Calculated properties

| Compound | Space group | System | Functional | Result |
|---|---|---|---|---|
| hexagonal SrNiO3 | P63/mmc | +0.8% biaxial strain in the (11-20) plane | r2SCAN+SOC | strain-induced change in total energy 1.177 meV per atom; mean in-plane stress σ∥ (positive = tensile) 1.964 GPa |
| Cd2 S2 Te3 Zn3 | R3m, #160 | (0001) in-plane biaxial strain of -2% | Stillinger-Weber (force field) | strain-induced change in total energy 9.385 meV per atom; mean in-plane stress σ∥ (positive = tensile) -3.027 GPa |
| Al1 As3 Ga4 Sb2 | Imm2, #44 | (100) in-plane biaxial strain of +0.75% | SevenNet-0+D3(BJ) (machine-learned potential) | strain-induced change in total energy 0.834 meV per atom; mean in-plane stress σ∥ (positive = tensile) 0.715 GPa |
| beta-Ga₂Se₃ | - | [010] axis strained by +1%, remaining dimensions unchanged | GGA-PBEsol | strain-induced change in total energy 0.261 meV per atom; applied uniaxial stress (σ > 0 for tension) 0.541 GPa |
| K4 Ni1 Pd1 S4 | C2/m, #12 | (001) in-plane biaxial strain of -2.4% | MACE-MPA-0+D3(BJ) (machine-learned potential) | strain-induced change in total energy 4.748 meV per atom; mean in-plane stress σ∥ (positive = tensile) -1.425 GPa |
| Co4 Rh5 Zn1 | P4/mmm, #123 | uniaxial strain ∥ [100]: +2% | PET-OMat-S (machine-learned potential) | strain-induced change in total energy 2.845 meV per atom; applied uniaxial stress (σ > 0 for tension) 3.449 GPa |
| U1 V2 | Fd3̄m, #227 | uniaxial strain ∥ [001]: +3% | MACE-MPA-0 (machine-learned potential) | strain-induced change in total energy 2.505 meV per atom; applied uniaxial stress (σ > 0 for tension) 1.541 GPa |
| L12 PdCu₃ | - | uniaxial strain ∥ [110]: +1.5% | PET-OMat-S (machine-learned potential) | strain-induced change in total energy 1.297 meV per atom; applied uniaxial stress (σ > 0 for tension) 2.090 GPa |